- Pt$_{2}$InSb [P2$_{1}$/m]: PBE ⟨d⟩ from the Pt site to its 7 NNs 2.812 angstrom
- Ti$_{3}$PtSi$_{4}$ [Pm]: PBEsol ⟨d⟩ from the Pt site to its 7 NNs 2.579 angstrom